We ran ωB97M-V//ωB97X-D3(BJ) on the gas-phase dissociative ionization e⁻ + SiMe2(OEt)2 → SiMe(OEt)2⁺ + CH3 + 2 e⁻ (remark: not checked against measurements) and found that its thermochemical threshold energy at 0 K is 9.77 eV.

When the gas-phase ion-pair formation e⁻ + BCl(OiPr) → B(OiPr)⁺ + Cl⁻ + e⁻ is calculated with ωB97M-V//ωB97X-D3(BJ) (remark: not checked against measurements), the thermochemical threshold energy at 0 K is 8.09 eV.

We ran ωB97M-V//ωB97X-D3(BJ) on the gas-phase dissociative electron attachment e⁻ + SiMe2F(NHSiMe3) → SiMe2(NHSiMe3) + F⁻ (remark: not checked against measurements) and found that its thermochemical threshold energy at 0 K is 3.67 eV.

When the gas-phase ion-pair formation e⁻ + Bi(NMe2) → Bi⁺ + NMe2⁻ + e⁻ is calculated with PBE0-D3(BJ)//ωB97X-D3(BJ) (remark: not checked against measurements; a ground state's spin is unsure; an atom's spin-orbit lowering may be too small), the thermochemical threshold energy at 0 K is 8.50 eV.

We ran ωB97M-V//ωB97X-D3(BJ) on the gas-phase DI channel e⁻ + CF3CH2OH → 2e⁻ + CF3CHOH⁺ + H (parent molecule: 2,2,2-trifluoroethanol) and found that its thermochemical threshold energy at 0 K is 12.20 eV.

We ran r2SCAN-D4//ωB97X-D3(BJ) on the gas-phase dissociative ionization e⁻ + PHF → PF + H⁺ + 2 e⁻ (remark: not checked against measurements) and found that its thermochemical threshold energy at 0 K is 16.63 eV.

When the gas-phase dissociative ionization e⁻ + GaCl(NMe2) → Ga(NMe2)⁺ + Cl + 2 e⁻ is calculated with ωB97M-V//ωB97X-D3(BJ) (remark: not checked against measurements), the thermochemical threshold energy at 0 K is 9.79 eV.

We ran B2GP-PLYP-D3(BJ)//ωB97X-D3(BJ) on the gas-phase ion-pair formation e⁻ + SnCl3(NEtMe) → SnCl3⁻ + NEtMe⁺ (rearranged) + e⁻ (remark: not checked against measurements) and found that its thermochemical threshold energy at 0 K is 3.59 eV.